Calculated properties

Calculations on (tert-butylimido)tris(dimethylamido)tantalum adsorbed on a full inhibitor layer of aniline (bound by aniline → C6H6N* + ½ H2; 2.6 per nm²) on clean Mo(110) surface (1.54 nm² cell) with transition-state theory on rev-vdW-DF2//r2SCAN+rVV10 (remark: not checked against measurements; with estimated vibrations) yield a lg(k<sub>des</sub>/s⁻¹), molecular desorption, T = 150 °C of 11.5.
With HSE06-D3(BJ)//r2SCAN+rVV10, we obtain for the reaction Ru(tmm)(CO)3 → Ru(tmm)(CO)2* + CO (Ru(tmm)(CO)3 = tricarbonyl(trimethylenemethane)ruthenium) on 2×1-reconstructed Si(100) with both atoms of each dimer terminated by one Cl apiece (1.18 nm² cell) (remark: r2SCAN+rVV10 missed its lab check on barriers) an E<sub>a</sub> from the adsorbed state of 1.96 eV and a transition-state energy referenced to the reactants at infinite separation of 1.57 eV.
With transition-state theory on rev-vdW-DF2//r2SCAN+rVV10, we obtain for RuO4 adsorbed on a full inhibitor layer of diethyl sulfide (bound by Et2S → C2H5S* + C2H5*; 2.2 per nm²) on bare TiN(100) (1.78 nm² cell) (remark: not checked against measurements; its electronic state is in doubt; with estimated vibrations) a k<sub>B</sub> T² d ln k<sub>des</sub>/dT for molecular desorption at 250 °C of 4.48 eV, a lg(k<sub>des</sub>/s⁻¹), molecular desorption, T = 150 °C of -35.6, a lg(k<sub>des</sub>/s⁻¹), molecular desorption, T = 250 °C of -25.3 and a lg(k<sub>des</sub>/s⁻¹), molecular desorption, T = 350 °C of -18.4.
With HSE06-D3(BJ)//r2SCAN+rVV10, we obtain for H2 adsorbed on Cu<sub>2</sub>O(100) with 5.6 μ-OH per square nanometre (modelling native copper oxide) carrying the O-WCl<sub>4</sub>* from O-H* + WCl<sub>5</sub> → O-WCl<sub>4</sub>* + HCl (1.43 nm² cell) (remark: not checked against measurements) a molecular E<sub>ads</sub>, negative for exothermic adsorption of 0.05 eV.
With r2SCAN+rVV10, we obtain for the reaction C5H7O2* + H* → Hacac at a full inhibitor layer of acetylacetone (enol) (bound by Hacac + OH* → C5H7O2* + H2O; 2.5 per nm²) on disordered RuO2 layer on Ru(0001), with 3.8 OH per nm² (a model of ruthenium's native oxide) (1.57 nm² cell) (remark: this method missed its lab check on layers' densities and losses; one patch of a glass that a learned potential made; other bonds change too) a reaction energy ΔE, products in the adsorbed state of 1.56 eV, a reaction energy including product desorption of 2.88 eV and a byproduct desorption energy, E<sub>des</sub> of 1.31 eV.
Calculations on the reaction Cu(dmap)2 → Cu(dmap)* + dmap* (Cu(dmap)2 = bis(1-dimethylamino-2-propoxo)copper) on clean Cu(111) surface (1.48 nm² cell) with RPBE//r2SCAN+rVV10 (remark: r2SCAN+rVV10 missed its lab check on barriers; a higher saddle may lie on the way) yield a transition-state energy referenced to the reactants at infinite separation of 0.87 eV.
With r2SCAN+rVV10, we obtain for the reaction RuO4 → RuO3* + O* at a full inhibitor layer of (dimethylamino)dimethyl(octyl)silane (bound by SiMe2(nOct)(NMe2) → SiC12H28N* + ½ H2; 1.9 per nm²) on clean Ru(0001) surface (1.57 nm² cell) (remark: an unconfirmed saddle) a Bader net atomic charge of the reacting O at the saddle point of -0.98 e.
Calculations on WF6 adsorbed on a full inhibitor layer of butanethiol (bound by BuSH → C4H9S* + ½ H2; 6.1 per nm²) on bare W(110) (1.48 nm² cell) with transition-state theory on rev-vdW-DF2//r2SCAN+rVV10 (remark: not checked against measurements; the adsorbed precursor is ionized, so this holds only at about one per cell; with estimated vibrations) yield a k<sub>B</sub> T² d ln k<sub>des</sub>/dT for molecular desorption at 400 °C of 0.63 eV, a lg(k<sub>des</sub>/s⁻¹), molecular desorption, T = 250 °C of 9.3, a lg(k<sub>des</sub>/s⁻¹), molecular desorption, T = 400 °C of 10.7 and a lg(k<sub>des</sub>/s⁻¹), molecular desorption, T = 550 °C of 11.6.
Calculations on the reaction F* + MoOCl4 → Cl* + MoOFCl3 on non-crystalline HfO<sub>2</sub> with an areal fluorine density of 6.7 atoms nm⁻² (1.19 nm² cell) with optB88-vdW//r2SCAN+rVV10 (remark: r2SCAN+rVV10 missed its lab check on barriers; one patch of a glass that a learned potential made; the slab has a lower form) yield an E<sub>a</sub> from the adsorbed state of 1.12 eV and a transition-state energy referenced to the reactants at infinite separation of -0.43 eV.
Calculations on tris(cyclopentadienyl)lanthanum adsorbed on a full inhibitor layer of (dimethylamino)trimethylsilane (bound by SiMe3(NMe2) + H* → SiC3H9* + C2H7N; 2.8 per nm²), less one molecule per cell, on amorphous SiO<sub>2</sub> with 4.1 OH per 100 Å² of surface (1.45 nm² cell) with transition-state theory on rev-vdW-DF2//r2SCAN+rVV10 (remark: not checked against measurements; one patch of a glass that a learned potential made; the slab has a lower form; with estimated vibrations) yield a k<sub>B</sub> T² d ln k<sub>des</sub>/dT for molecular desorption at 250 °C of 0.72 eV, a lg(k<sub>des</sub>/s⁻¹), molecular desorption, T = 150 °C of 8.9, a lg(k<sub>des</sub>/s⁻¹), molecular desorption, T = 250 °C of 10.6 and a lg(k<sub>des</sub>/s⁻¹), molecular desorption, T = 350 °C of 11.7.
Calculations on the reaction MoCl5 → MoCl4* + Cl* at a full inhibitor layer of aniline (bound by aniline → C6H6N* + ½ H2; 2.4 per nm²), less one molecule per cell, on clean Ta(110) surface (1.23 nm² cell, gas at 10 Pa) with transition-state theory on r2SCAN+rVV10 (remark: not checked against measurements; with estimated vibrations) yield a log10 of the frequency factor for reaction of the adsorbed molecule in s⁻¹ at 400 °C of 13.2 and a lg(k/s⁻¹) for the reaction starting from the adsorbed state, 400 °C of 10.4.
With transition-state theory on ωB97M-V//r2SCAN+rVV10, we obtain for WOCl4 adsorbed on a full inhibitor layer of (dimethylamino)trimethylsilane (bound by SiMe3(NMe2) + H* → SiC3H9* + C2H7N; 2.7 per nm²), less one molecule per cell, on amorphous Al<sub>2</sub>O<sub>3</sub> with 7.2 OH per 100 Å² of surface (1.11 nm² cell, gas at 10 Pa) (remark: not checked against measurements; one patch of a glass that a learned potential made; the adsorbed precursor has a lower state, perhaps behind a barrier; the slab has a lower form; with estimated vibrations) a log10 of the equilibrium fractional coverage of the molecular (non-dissociated) precursor state at 400 °C, ignoring its reactions of -3.0.
With transition-state theory on r2SCAN+rVV10, we obtain for tricarbonyl(trimethylenemethane)ruthenium adsorbed on a full inhibitor layer of phenol (bound by phenol → C6H5O* + H*; 1.7 per nm²), less one molecule per cell, on amorphous Si<sub>3</sub>N<sub>4</sub> with 4.3 NH<sub>2</sub> and 4.3 NH per 100 Å² of surface (1.16 nm² cell) (remark: not checked against measurements; one patch of a glass that a learned potential made; the slab has a lower form; with estimated vibrations) a k<sub>B</sub> T² d ln k<sub>des</sub>/dT for molecular desorption at 250 °C of 0.63 eV, a log10(A<sub>des</sub> / s⁻¹) for molecular desorption at 250 °C of 17.6, a lg(k<sub>des</sub>/s⁻¹), molecular desorption, T = 150 °C of 10.1, a lg(k<sub>des</sub>/s⁻¹), molecular desorption, T = 250 °C of 11.5 and a lg(k<sub>des</sub>/s⁻¹), molecular desorption, T = 350 °C of 12.5.
With transition-state theory on rev-vdW-DF2//r2SCAN+rVV10, we obtain for the reaction Ru(EtCp)(C7H8)* + H2 → RuH(C7H8)* + EtCpH on wurtzite CoO(0001) with 5.7 bridging OH per nm² (a model of cobalt's native oxide), carrying the product of Ru(EtCp)2 → C14H17Ru* + H* (by C-H scission, and then H2O leaves to the gas, taking the surface's OH with it) (1.40 nm² cell, gas at 10 Pa) (remark: not checked against measurements; a higher saddle may lie on the way; a lower path may exist; a spin crossing wasn't calculated; the precursor's own reaction is doubtful; this method nearly closes the oxide's gap) an Arrhenius activation energy of the reaction from the adsorbed state at 250 °C of 1.30 eV, a lg(k/s⁻¹) for the reaction starting from the adsorbed state, 250 °C of -2.2, a log10(k<sub>rev</sub>/s⁻¹) at 250 °C of 10.2 and a log10 of the reaction probability at 250 °C of -14.8.
Calculations on the reaction O-H* + Ru(cymene)(chd) → O-Ru(chd)(cymene·H)* (Ru(cymene)(chd) = (1,3-cyclohexadiene)(p-cymene)ruthenium) on amorphous Ta<sub>2</sub>O<sub>5</sub> with 4.7 OH per 100 Å² of surface (1.27 nm² cell) with r2SCAN+rVV10 (remark: one patch of a glass that a learned potential made; the slab has a lower form) yield a d_H-C (new bond, product state) of 1.10 Å and a d_Ru-O (new bond, product state) of 2.24 Å.
With rev-vdW-DF2//r2SCAN+rVV10, we obtain for the reaction O-H* + Ru(EtCp)2 → O-Ru(EtCp)* + EtCpH (Ru(EtCp)2 = bis(ethylcyclopentadienyl)ruthenium) at a full inhibitor layer of butanethiol (bound by BuSH + OH* → C4H9S* + H2O; 5.8 per nm²) on hydroxylated hexagonal La2O3(0001), with 10.0 OH per nm² (1.20 nm² cell) (remark: not checked against measurements; from a constrained structure, not a true saddle; the slab has a lower form; the surface has many forms, and lower ones may exist) a transition-state energy referenced to the reactants at infinite separation of 12.27 eV and a ΔE<sub>TS</sub>, inhibited minus uninhibited surface, each at its best site of 10.82 eV.